formula  symmetry  system  theory  result
tetragonal SrMnSi(100)  P4/nmm, #129  3.9 Å thick film  r²SCAN  work function 3.41 eV
trigonal BaY2S3  P-3m1, #164  -  MACE-MPA-0 (machine-learned potential)  lowest optical phonon at the zone centre (negative if imaginary) 80.61 cm⁻¹
Lu3Sc3Al2N  Fmm2  -  HSE  volume 21.1 Å³/atom
monoclinic Se2S  C2, #5  antimony substituting for sulfur, site fraction 1/18  r2SCAN+D3(BJ)  calculated widest gap near the Fermi level 0.681 eV; calculated gap between filled and empty levels 0.000 eV